Simulation summary

With DFT-r2SCAN, we obtain for Fe8Al(210) surface (I4/mmm) an E_surf of 2.40 J m-2.
Calculations on ordered HgSn0.5Si0.5P2(103) surface (I-4) with DFT-r2SCAN yield an E_surf of 0.67 J m-2.
Calculations on ordered Mg0.5Hg0.5Se0.5S0.5(01-13) surface (P3m1) with r2SCAN+rVV10 (remark: may be polar) yield an E_surf of 0.55 J m-2.
With DFT-r2SCAN, we obtain for NaNb3O8(10-1) surface (P2_1/c) an E_surf of 0.96 J m-2.